Calculated properties

r2SCAN+rVV10 predicts that Ge(110), with one H on each top Ge atom, after adsorbing 2.9 HCl per nm² (1.36 nm² cell) (remark: a rebuilt layer, which a real surface needn't reach; from a provisional projection) has an initial-state average ICOHP of the back bonds to Ge left unbroken, for surface Ge that gains 1 added H neighbors of -5.29 eV and a post-modification mean ICOHP of surviving Ge-Ge back bonds at surface Ge bonded to 1 added H of -5.36 eV.